1. amorphous Y2O3, one triplet O2 molecule, at one cell's lowest site, centred 1.03 Å from the nearest atom of the undisturbed glass, closest contact O to Y 2.47 Å: rev-vdW-DF2 on r2SCAN+rVV10 geometries (remark: not checked against measurements; a learned potential made the glass; bonds of the glass change; the search can miss sites where the gas takes an electron or reacts; the gas is partly an ion, which semilocal DFT favours; some of the gas's spin passes to the glass; another electronic state may be lower) solution energy (relative to the free gas, negative if bound) -0.15 eV
2. NbAl3 (space group I4/mmm), Sc_{Al}, the lowest of the inequivalent sites: r2SCAN (remark: not checked against measurements) dissolution energy of Sc with elemental bulk Sc and Al as reference states 0.64 eV
3. Nb4N3 (space group I4/mmm), Mo_{Nb}, the lowest of the inequivalent sites, rich limits set by the pure elements or spontaneous vacancies, ignoring other compounds: RPBE on r2SCAN geometries (remark: not checked against measurements) Mo impurity formation energy in the Nb-rich limit, referenced to bulk Mo 0.97 eV, Mo impurity formation energy in the N-rich limit, referenced to bulk Mo -0.40 eV
4. interstitial Pt in amorphous Si2N2O, charge -1, Fermi level at mid-gap, mean over cells' lowest sites: DD-PBE0 on r2SCAN geometries (remark: not checked against measurements; a learned potential made the glass) solution energy relative to an isolated Pt atom -2.31 eV
5. ZrSi2 (space group Cmcm), Bi_{Zr}, rich limits set by the pure elements or spontaneous vacancies, ignoring other compounds: PBEsol on r2SCAN geometries (remark: not checked against measurements) Bi impurity formation energy in the Zr-rich limit, referenced to bulk Bi 5.72 eV, Bi impurity formation energy in the Si-rich limit, referenced to bulk Bi 3.44 eV
6. RuTi (space group Pm-3m), Ca_{Ti}, rich limits set by the pure elements or spontaneous vacancies, ignoring other compounds: RPBE on r2SCAN geometries (remark: not checked against measurements; may not be converged with the cell's size) Ca impurity formation energy in the Ru-rich limit, referenced to bulk Ca 1.35 eV, Ca impurity formation energy in the Ti-rich limit, referenced to bulk Ca 2.83 eV
7. MoN (space group Pnma), Sn_{Mo}, rich limits set by the pure elements or spontaneous vacancies, ignoring other compounds: RPBE on r2SCAN geometries (remark: not checked against measurements; the perfect host can distort, which makes this less sure) Sn impurity formation energy in the Mo-rich limit, referenced to bulk Sn 4.09 eV, Sn impurity formation energy in the N-rich limit, referenced to bulk Sn 3.65 eV
8. TiAl (space group P4/mmm), Ar bound to the Al vacancy, Ar next to 4 Ti and 4 Al, including the vacancy's formation, Ar taken from Ar gas, removed Al referred to the pure element: RPBE on rescaled r2SCAN geometries (remark: not checked against measurements; run without spin, though r2SCAN would give the crystal moments) solution energy without ZPE correction 6.91 eV, ZPE-corrected solution energy (ZPE from r2SCAN) 6.94 eV
9. CoSi2 (space group Fm-3m), Cr_{Co}: RPBE on r2SCAN geometries (remark: not checked against measurements) dissolution energy of Cr with elemental bulk Cr and Co as reference states 2.29 eV
10. V2N (space group P-31m), In_{V}: r2SCAN (remark: not checked against measurements) dissolution energy of In with elemental bulk In and V as reference states 4.21 eV
11. RuSi (space group Pm-3m), vanadium-for-Si substitution: optB86b-vdW on r2SCAN geometries (remark: not checked against measurements; the lone guest isn't fully relaxed; a moment differs between the k-meshes) dissolution energy of V with elemental bulk V and Si as reference states 0.53 eV
12. La2Si2O7 in the amorphous state, one H2O molecule, at one cell's lowest site, centred 2.52 Å from the nearest atom of the undisturbed glass, closest contact H to O 1.66 Å: r2SCAN+rVV10 (remark: not checked against measurements; a learned potential made the glass; for the intact gas, which may also react with the glass) solution energy (relative to the free gas, negative if bound) -1.13 eV, ZPE correction to the solution energy 0.12 eV
13. NbC (space group Fm-3m), Bi_{Nb}, rich limits set by the pure elements or spontaneous vacancies, ignoring other compounds: r2SCAN (remark: not checked against measurements) Bi impurity formation energy in the Nb-rich limit, referenced to bulk Bi 6.28 eV, Bi impurity formation energy in the C-rich limit, referenced to bulk Bi 6.21 eV
14. Al (space group Fm-3m), S trapped at a vacancy, S next to 9 Al, including the vacancy's formation, S taken from H2S with release of H2: PBEsol on rescaled r2SCAN geometries (remark: not checked against measurements) solution energy without ZPE correction 0.60 eV, ZPE-corrected solution energy (ZPE from r2SCAN) 0.49 eV
15. an extra Fe atom in organosilicate glass (SiCOH) with CH2 as a quarter of its bridges, charge -1, Fermi level at mid-gap, mean over cells' lowest sites: DD-PBE0 on r2SCAN geometries (remark: not checked against measurements; the glass is a bond-switching model) solution energy relative to an isolated Fe atom 1.57 eV
16. Mo3Si (space group Pm-3n), P_{i}, most stable site, P next to 1 Si and 3 Mo, host Si displaced off the lattice sites, P taken from P2 gas: r2SCAN (remark: not checked against measurements) solution energy without ZPE correction 4.46 eV, zero-point-corrected energy of solution ΔE_sol 4.51 eV